Simulation summary

formula  system  theory  remark  result
*CH3OH → *CH3O + *H on CO*-precovered Ir(111), 3.9 CO* nm⁻²  A = 1.03 nm²  harmonic transition-state theory on RPBE//rev-vdW-DF2  -  log10 kb (s⁻¹ per site, unit coverages) at 300 °C 9.5
a-InGaO (In:Ga = 1:2)  In atom (bonded to 5 O at 2.05 to 2.28 Å), quenched structure 3, no defects  r2SCAN with semicore states  such values missed their lab check, which had only other elements; a learned potential made the glass  ¹¹⁵In quadrupolar coupling constant C_Q -305 MHz
*MoOF4 → *MoF4 + *O on CH3*-precovered Mo(110), 7.1 CH3* nm⁻²  A = 1.12 nm²  optB88-vdW//rev-vdW-DF2  the same calculation in rev-vdW-DF2 missed its lab check on clean surfaces' barriers; the layer rearranges into a higher form than its reference, and a lower one may exist; any barrier to entering the layer is left out  transition-state level on the energy profile, with the gas-phase reactant as zero -1.56 eV
H/4H-SiC(0001) at a coverage of one H on every surface Si site  etch step (*C)3Si• + CH2F2(g) → (*C)3SiF + CH2F(g) (the dangling bond taking F from CH2F2), in-plane cell area of 0.98 nm²  r2SCAN+rVV10  on the hexagonally stacked one of this polytype's two terraces  interatomic distance between the newly bonded Si and F atoms in the product 1.61 Å